Task: estimate the r²SCANh result for BaTaNbO6 (P2/m).
Answer: computed band gap E<sub>g</sub> 3.93 eV

Task: estimate the strained cells' stresses (r²SCAN) result for orthorhombic AgInTeSe (I2<sub>1</sub>2<sub>1</sub>2<sub>1</sub>) (temperature: 900, bands: hse06, carriers: holes, doping: 19).
Answer: AMSET input longitudinal modulus 63 GPa

Q: What does DFT-r2SCAN give for tetragonal Lu<sub>3</sub>HfPt<sub>4</sub>Sn<sub>4</sub> (I-42m)?
A: The ΔE<sub>f</sub> is -1.11 eV per atom.

Q: What does r²SCAN, from the elastic constants give for orthorhombic IrPTe (Pca2<sub>1</sub>)?
A: The longitudinal elastic wave velocity of the polycrystalline aggregate is 5.48 km s⁻¹, the S-wave velocity V<sub>S</sub> of the polycrystalline aggregate is 3.27 km s⁻¹ and the θ<sub>D</sub> from the elastic constants C<sub>ij</sub> is 405 K.

Task: estimate the derived from AMSET without the carriers' screening of phonons (r²SCAN's bands fitted to HSE06's, with spin-orbit coupling), and from the phonons' Boltzmann equation (r²SCAN+D4) result for rhombohedral Y<sub>2</sub>GeI<sub>2</sub> (R-3m) (temperature: 300).
Answer: peak n-type ZT at 900 K with the lattice thermal conductivity scaled from 300 K 1.11

Task: estimate the phonons alone in r²SCAN, at 300 K result for PdGaO2 (P63/mmc).
Answer: electron mean free path λ at 300 K (r2SCAN) 43.2 nm

Q: What does DFT-HSE06 give for LaInO3 (P63cm)?
A: The ΔE<sub>f</sub> is -2.59 eV per atom.

Task: estimate the DFT-r2SCAN result for theta-dinickel silicide.
Answer: ρ 7.56 g/cm3, decomposition energy ΔE<sub>d</sub> (compound minus competing phases) 50 meV per atom, atomisation energy per atom 5.14 eV per atom and electronic density of states at the Fermi level N(E<sub>F</sub>) 0.56 per eV per atom
Experiment gives it a density of 7.88 g/cm³ (θ, hexagonal, X-ray).

Task: estimate the DFT-r2SCAN result for trigonal Li<sub>5</sub>Ca<sub>2</sub>Mg<sub>5</sub>C<sub>6</sub>P<sub>6</sub> (P3m1).
Answer: decomposition energy ΔE<sub>d</sub> (compound minus competing phases) 35 meV per atom and electronic density of states at the Fermi level N(E<sub>F</sub>) 0.09 per eV per atom

Task: estimate the rev-vdW-DF2 result for HgNbS2 (P63/mmc).
Answer: ρ 6.86 g/cm3 and electronic density of states at the Fermi level N(E<sub>F</sub>) 0.70 per eV per atom

Task: estimate the r²SCAN+rVV10 result for orthorhombic LiSi<sub>2</sub>As<sub>3</sub> (Cmc2<sub>1</sub>) (temperature: 300).
Answer: c-axis phonon thermal conductivity κ<sub>ph</sub> at T = 300 K (Boltzmann transport equation, r²SCAN meta-GGA) 15.39 W m⁻¹ K⁻¹

Q: What does DFT-r2SCAN give for orthorhombic MgZnNBr (Pna2<sub>1</sub>)?
A: The modulus of rigidity (G) is 21 GPa and the tensile modulus is 55 GPa.

Q: What does r²SCAN with the coupling to phonons give for cubic nickel digermanide (Fm-3m) (spin-orbit: if heavy)?
A: The electronic heat capacity coefficient calculated with r2SCAN, after any correction for spin-orbit interaction is 3.39 mJ/(mol K²).

Task: estimate the DFT-HSE06 result for tetragonal Al<sub>5</sub>SbTe<sub>2</sub> (I-42m).
Answer: computed smallest direct gap 1.17 eV

Task: estimate the r²SCAN+rVV10 result for Ga3GeTe2 (R3m).
Answer: net spin moment 0.00 μ_B/atom

Task: estimate the r²SCAN+rVV10 result for tetragonal Ag<sub>2</sub>SeS (P-4m2).
Answer: net spin moment 0.00 μ_B/atom

Q: What does DFT-r2SCAN give for hexagonal YZrB<sub>4</sub> (P6/mmm) (spin-orbit: if heavy)?
A: The phonon-limited resistivity along the most conductive direction at 300 K is 8.49 uOhm cm, the maximum-to-minimum directional resistivity ratio is 1.32, the r2SCAN Ziman electron-phonon resistivity at 77 K, SOC-corrected where applicable is 0.49 uOhm cm, the r2SCAN phonon-limited temperature coefficient of resistivity α at 300 K with any correction for spin-orbit coupling is 0.507 % per K, the r2SCAN Drude scattering time τ of electrons at 300 K, including any SOC correction is 19.2 fs and the r2SCAN plasma energy including any spin-orbit correction is 5.25 eV.

Q: What does AMSET in r²SCAN give for monoclinic Ti<sub>2</sub>O<sub>3</sub>F<sub>2</sub> (C2/c) (temperature: 300, carriers: holes, doping: 19)?
A: The AMSET hole drift mobility at T = 300 K is 15 cm²/Vs, the AMSET-predicted Seebeck coefficient α at n<sub>h</sub> = 10¹⁹ cm⁻³ and T = 300 K is 376 μV K⁻¹ and the p-type PF_max (AMSET, 300 K) is 9.8 μW/(cm K²).

Task: estimate the HSEsol result for galenobismutite (PbBi<sub>2</sub>S<sub>4</sub>).
Answer: computed smallest direct gap 1.55 eV, ρ 7.32 g/cm3 and decomposition energy ΔE<sub>d</sub> (compound minus competing phases) 2 meV per atom
Experimentally, PbBi2S4 (Pnma) has a density of 7.04 g/cm³ (galenabismuthite, 298 K, specific gravity).

Q: What does DFT-HSE06 give for monoclinic TiSn<sub>3</sub>O<sub>8</sub> (Pc)?
A: The ΔE<sub>f</sub> is -2.04 eV per atom.

Q: What does Meep, on r²SCAN+rVV10 give for tetragonal lithium aluminum telluride (I-42d) (gap: own, wavelength: 193, period: 100, width: 30, height: 150)?
A: The wire-grid PER at 193 nm is 22.4 dB and the wire-grid polarizer transmittance at 193 nm is 30 %.

Task: estimate the rev-vdW-DF2 result for trigonal Ba<sub>8</sub>Bi<sub>3</sub>C<sub>6</sub>H<sub>6</sub>Te<sub>3</sub>I<sub>4</sub>F<sub>15</sub> (P3).
Answer: ΔE<sub>f</sub> -2.16 eV per atom

Q: What does DFT-r2SCAN give for rhombohedral La<sub>6</sub>Cu<sub>7</sub>ScO<sub>14</sub> (R-3)?
A: The bulk modulus B is 112 GPa.

Q: What does DFT-PBEsol give for orthorhombic Pb<sub>3</sub>Sn<sub>2</sub> (Cmcm)?
A: The logarithmic average phonon frequency ω<sub>log</sub> is 5.0 meV, the defect-free London length λ<sub>L</sub> is 52 nm, the intrinsic coherence length ξ<sub>0</sub> is 82 nm, the superconducting gap anisotropy on the Fermi surface is 26 % and the λ × mean-squared phonon energy is 56 meV².